Computed values

formula  symmetry  case  method  electronic density of states near the Fermi level (within about 0.2 eV) [states/eV per atom]
body-centered cubic Au  -  (1 1 0) surface, 11.5 Å thick layer  GGA-PBE  0.307
ordered ReSi0.5Ge0.5  No. 4  -  GGA-PBE  0.714